Crystal & Case & Theory & Remark & Stable charge with the Fermi level at the VBM of orthorhombic HfO2 [e] & Stable charge with the Fermi level at the CBM of orthorhombic HfO2 [e] \\
\hline
H interstitial (H_i) near the interface, o-HfO$_{2}$(100) on a-SiO$_{2}$ & 2.8 Å inside a-SiO$_{2}$ from interface 2, coordinated by 1 O (q = +1) or by 1 Hf and 1 Si (q = -1) & TASK & one site in one model; shallow levels aren't counted; its depth differs with its charge & 1 & -1 \\